First-principles data

formula	space group	system	method	remark	result
UPTe	I4/mmm	P_Te (q = 0), 30-atom cell	PBEsol+SOC	doubtful	DOS near EF (about ±0.4 eV) 1.634 states/eV per atom; total magnetic moment per cell 9.403 μB; maximum local spin moment 0.986 μB; magnitude of the largest atomic orbital magnetic moment 1.485 μB
Y3MoC3	Cmcm	-	MN15-L	-	DOS near EF (about ±0.4 eV) 0.416 states/eV per atom
CaPb3Cu4As4F4	I4mm	-	DFT (LDA)	-	DOS near EF (about ±0.4 eV) 0.356 states/eV per atom
Nb4Ru5Ir	P-1	v_Nb (q = 0) (9-fold site), 30-atom cell	hybrid DFT (HSE06)	-	DOS near EF (about ±0.4 eV) 0.503 states/eV per atom
Ca3Y	P4/nmm	v_Ca (q = 0) (site 1 of 3), 32-atom cell	DFT-PBEsol	-	DOS near EF (about ±0.4 eV) 1.323 states/eV per atom
Pt2Te3	R-3m	-	r2SCAN+D3(BJ)	-	DOS near EF (about ±0.4 eV) 0.288 states/eV per atom
Ti5TaAl2C4	P-3m1	v_Ti (q = 0) (site 3 of 3), 48-atom cell	N12	-	DOS near EF (about ±0.4 eV) 0.394 states/eV per atom
Hf5Pt3	P63/mcm	neutral Hf vacancy (5-fold site), 32-atom cell	DFT-PBEsol	-	DOS near EF (about ±0.4 eV) 0.900 states/eV per atom
Hf4MnRh3	P4/mmm	-	HISS	-	DOS near EF (about ±0.4 eV) 0.428 states/eV per atom
Zr5Cu3	P4/mmm	-	hybrid DFT (HSE06)	-	DOS near EF (about ±0.4 eV) 0.656 states/eV per atom
VPdNi4	F-43m	neutral V vacancy, 24-atom cell	r2SCAN+SOC	-	DOS near EF (about ±0.4 eV) 1.208 states/eV per atom
TaPtSSe3	P3m1	neutral Se vacancy (site 3 of 3), 24-atom cell	HSE06+D3(BJ)	-	DOS near EF (about ±0.4 eV) 0.299 states/eV per atom
Mg5Pt3	P-1	v_Mg (q = 0) (site 3 of 3), 32-atom cell	DFT-PBEsol	-	DOS near EF (about ±0.4 eV) 0.338 states/eV per atom
LaCu2Ga3	P6/mmm	Cu_Ga (q = 0), 36-atom cell	hybrid DFT (HSE06)	-	DOS near EF (about ±0.4 eV) 0.252 states/eV per atom
L12 PdCu3	Pm-3m	Mo substituting for Pd, 12.5% Mo	r2SCAN+SOC	-	DOS near EF (about ±0.4 eV) 0.472 states/eV per atom
AuCu2Sn3	R-3	-	HSEsol	-	DOS near EF (about ±0.4 eV) 0.278 states/eV per atom
CaCu2O3	Pmmn	Ag substituting for Cu, 1 in 16	hybrid DFT (HSE06)	doubtful: the cells may differ in a second way, such as a distortion that only some of them made, so their differences needn't come from the stated change	DOS near EF (about ±0.4 eV) 0.100 states/eV per atom
Rh4Zn2SnSi	P4/mmm	v_Rh (q = 0), 32-atom cell	DFT-PBEsol	-	DOS near EF (about ±0.4 eV) 0.335 states/eV per atom
ZrNi2Si2	I4/mmm	Au_Ni, 1 in 10	HSEsol	-	DOS near EF (about ±0.4 eV) 0.358 states/eV per atom
ScHfPt	Pnma	Fe_Pt, 1 in 8	DFT-PBEsol	-	DOS near EF (about ±0.4 eV) 0.781 states/eV per atom
D022 TaPd3	-	Sc_Ta, 11.1% Sc	SOGGA	-	DOS near EF (about ±0.4 eV) 0.397 states/eV per atom
Cr3W2	C2/m	-	DFT-PBEsol	-	DOS near EF (about ±0.4 eV) 0.752 states/eV per atom
TaMoCo4	C2/m	-	DFT (r2SCAN)	-	DOS near EF (about ±0.4 eV) 1.090 states/eV per atom; spin polarization P close to the Fermi level -13.01 %; maximum local spin moment 1.846 μB
PdNb2TeSe5	Cm	-	DFT (r2SCAN)	-	DOS near EF (about ±0.4 eV) 0.182 states/eV per atom
SrPdSn3	I4mm	Ca_Sr, 1 in 5	DFT-PBEsol	-	DOS near EF (about ±0.4 eV) 0.319 states/eV per atom
HfZrGa2	Cc	-	DFT (r2SCAN)	-	DOS near EF (about ±0.4 eV) 0.527 states/eV per atom
ScV4Al8	I4/mmm	-	hybrid DFT (HSE06)	-	DOS near EF (about ±0.4 eV) 0.373 states/eV per atom
SrAu8Ag3	Cm	-	DFT-PBEsol	-	DOS near EF (about ±0.4 eV) 0.243 states/eV per atom
MgSc2In	Cmcm	Pb_In, 1 in 12	DFT (LDA)	-	DOS near EF (about ±0.4 eV) 0.832 states/eV per atom
Zr2Pd9Cu	P4/mmm	v_Zr (q = 0), 24-atom cell	DFT (LDA)	-	DOS near EF (about ±0.4 eV) 0.898 states/eV per atom
LaRhNiGa2	P4/nmm	v_Ga (q = 0) (5-fold site), 30-atom cell	HISS	-	DOS near EF (about ±0.4 eV) 0.392 states/eV per atom
HfRuGa5	P4/mmm	-	DFT-PBEsol	-	DOS near EF (about ±0.4 eV) 0.361 states/eV per atom